Compound	Space group	Method	Energy spacing of the two uppermost valence bands [eV]
C6H6I2N2O	#2	r²SCAN+rVV10	0.06
RbLaPd2H6	C2/c	r2SCAN	0.19
Ag2TeS3	Cc	r2SCAN	0.00
SnBeK2S4	#82	r²SCAN+rVV10	0.53
C3H4N6O2	P21/c	r²SCAN+rVV10	0.00
Ag2RbPS4	#121	r²SCAN+rVV10	0.90
C16H20FeLiN	#2	r²SCAN+rVV10	0.06
ErTmF6	Fm-3m	r2SCAN	0.00
Ba5As4	Cmce	r²SCAN+rVV10	0.36
RhScZnO4	#74	r2SCAN	0.08
CrInO4F	#12	r2SCAN	0.04
GaSrBrCl2	#11	r²SCAN+rVV10	0.39
InAgK2F6	#148	r2SCAN	0.00
C12H14Br2N2O4Zn	#2	r²SCAN+rVV10	0.00
PtGeO4	#10	r2SCAN	1.01
PaPtRbSe3	#63	r²SCAN+rVV10	0.03
K2MgC2O6	#166	r2SCAN	0.19
ZnSrGe2O6	#15	r2SCAN	0.00
CuPS3	#12	r2SCAN	0.19
Ga3InSb4	#215	r²SCAN+rVV10	0.00
PdZnY2O6	#14	r2SCAN	0.00
double perovskite YLiRb2Br6	-	r²SCAN+rVV10	0.00
BaNa2Rb2Sb2	#166	r²SCAN+rVV10	0.00
Ag3GeF7	#8	r2SCAN	0.21